Computed values

Formula; Space group; Theory; Spectral width of the indefinite-permittivity range [eV]
SnTaS2; P63/mmc; r²SCAN; 0.63
RhPt3Sb4; P2/m; r²SCAN; 0.00